{"compound": "monoclinic K2ScU3O11", "space_group": "C2/c, No. 15", "method": "r2SCAN+U", "electrons per atom (filled shells, U 5f)": 2.4, "band centre from the valence band top (filled shells, U 5f) [eV]": -2.86, "electrons per atom (filled shells, O 2p)": 4.6, "band centre from the valence band top (filled shells, O 2p) [eV]": -3.42}
{"compound": "monoclinic Y4Pt3Ag", "space_group": "Pm, No. 6", "method": "DFT-r2SCAN", "electrons per atom (filled shells, Y 4d)": 2.0, "band centre from the Fermi level (filled shells, Y 4d) [eV]": -2.49, "electrons per atom (filled shells, Pt 5d)": 9.0, "band centre from the Fermi level (filled shells, Pt 5d) [eV]": -3.41, "electrons per atom (filled shells, Ag 4d)": 9.7, "band centre from the Fermi level (filled shells, Ag 4d) [eV]": -5.64}
{"compound": "rhombohedral Ba2Pd3Ag", "space_group": "R-3m, No. 166", "method": "DFT-r2SCAN", "electrons per atom (filled shells, Ba 5p)": 6.0, "band centre from the Fermi level (filled shells, Ba 5p) [eV]": -14.13, "electrons per atom (filled shells, Pd 4d)": 9.6, "band centre from the Fermi level (filled shells, Pd 4d) [eV]": -2.71, "electrons per atom (filled shells, Ag 4d)": 9.8, "band centre from the Fermi level (filled shells, Ag 4d) [eV]": -5.18}
{"compound": "trigonal Cu2GaRuO4", "space_group": "P-3m1, No. 164", "method": "DFT-r2SCAN", "electrons per atom (filled shells, Ru 4d)": 6.3, "band centre from the valence band top (filled shells, Ru 4d) [eV]": -2.82, "electrons per atom (filled shells, O 2p)": 5.0, "band centre from the valence band top (filled shells, O 2p) [eV]": -5.72}
{"compound": "tetragonal Hf2NbRh", "space_group": "P4/mmm, No. 123", "method": "DFT-r2SCAN", "electrons per atom (filled shells, Hf 5d)": 2.9, "band centre from the Fermi level (filled shells, Hf 5d) [eV]": -2.15, "electrons per atom (filled shells, Nb 4d)": 4.3, "band centre from the Fermi level (filled shells, Nb 4d) [eV]": -1.56, "electrons per atom (filled shells, Rh 4d)": 8.3, "band centre from the Fermi level (filled shells, Rh 4d) [eV]": -3.11}
{"compound": "La3MnAl3Ge2", "space_group": "P-62m", "method": "DFT-r2SCAN", "electrons per atom (filled shells, La 5d)": 2.3, "band centre from the Fermi level (filled shells, La 5d) [eV]": -2.27, "electrons per atom (filled shells, La 4f)": 0.2, "band centre from the Fermi level (filled shells, La 4f) [eV]": -1.63, "electrons per atom (filled shells, Mn 3d)": 5.6, "band centre from the Fermi level (filled shells, Mn 3d) [eV]": -3.00}
{"compound": "C17H13N3OS", "space_group": "P21/m", "method": "r2SCAN+rVV10", "electrons per atom (filled shells, N 2p)": 3.4, "band centre from the valence band top (filled shells, N 2p) [eV]": -4.69, "electrons per atom (filled shells, S 3p)": 3.7, "band centre from the valence band top (filled shells, S 3p) [eV]": -4.77}
{"compound": "tavorite-type vanadium fluorophosphate", "method": "r2SCAN+U", "electrons per atom (filled shells, V 3d)": 2.8, "band centre from the valence band top (filled shells, V 3d) [eV]": -3.51, "electrons per atom (filled shells, P 3p)": 1.0, "band centre from the valence band top (filled shells, P 3p) [eV]": -5.81, "electrons per atom (filled shells, O 2p)": 4.9, "band centre from the valence band top (filled shells, O 2p) [eV]": -3.54}